Computed values

Crystal, Symmetry, Functional, Static k value
Mn₂Mo₃O₈, P6₃mc, r2SCAN+U and HSE06, 13